Sr₃N₂ (Ia3̄) was studied in r2SCAN+rVV10, where its density ρ equals 4.25 g/cm^3, its energy relative to competing phases equals 14 meV atom⁻¹ and its cohesive energy equals 3.80 eV/atom.
Ba₂NbVO₆ (I4/mmm) was studied in DFT (r2SCAN), where its density ρ equals 6.46 g/cm^3, its energy relative to competing phases equals 3 meV atom⁻¹, its cohesive energy equals 6.33 eV/atom and its D(EF) equals 0.19 per eV per atom.
Zr₄NiGe (I422) was studied in DFT (r2SCAN), where its density ρ equals 7.13 g/cm^3, its energy relative to competing phases equals 46 meV atom⁻¹, its cohesive energy equals 5.72 eV/atom and its D(EF) equals 1.03 per eV per atom.
Within DFT (r2SCAN), LiGeSbTe₃ (Cm) (spin-restricted) is found to have a density ρ of 5.64 g/cm^3 and a cohesive energy of 2.81 eV/atom.